DFT results

When orthorhombic CsRbPdH4 (space group Pmmm) is calculated with SevenNet-l3i5 (machine-learned potential), the bulk modulus B is 14 GPa.

We ran DFT (r2SCAN) on hexagonal ordered CsAgSe0.5Te0.5 (space group P-6m2) and found that its electron effective mass m* is 0.12 m_e.

We ran hybrid DFT (HSE06) on tetragonal In2SeI4 (space group I4/mmm) and found that its softest optical mode frequency at q = 0 (negative if unstable) is 19.24 cm^-1.

When rhombohedral ordered Sc0.5In0.25Ga0.25N (space group R3m) is calculated with vdW-DF3-opt2, the calculated VBM–CBM gap is 1.0 eV.

We ran rev-vdW-DF2 on rhombohedral BaLa2Pt3Sn3 (space group R32) and found that its density of electronic states g(E) within roughly 0.4 eV on either side of the Fermi level is 0.614 states/eV per atom.

When triclinic ordered BiAl0.75Ga0.25O3 (space group P-1) is calculated with DFT (PBEsol), the formation energy is -2.0 eV per atom.

When Na2HOBr (space group P21/m) is calculated with r2SCAN+D3(BJ), the low-frequency dielectric constant is 6.

We ran MACE-MPA-0+D3(BJ) (machine-learned potential) on MgCdZnS3 (space group P1) and found that its bulk modulus B is 66 GPa.